4H-SiC:Al ([Al] = 10^18.3 cm⁻³, growth temperature 1700 °C, anion share 1) by VASP (PBEsol with hybrid band edges) -> log₁₀ of the free-hole density nh in cm⁻³ 16.09, log10 of the compensating charge density in e/cm³ 13.82, base-10 logarithm of the equilibrium solubility in cm⁻³ 19.64, dopant supersaturation -0.941 eV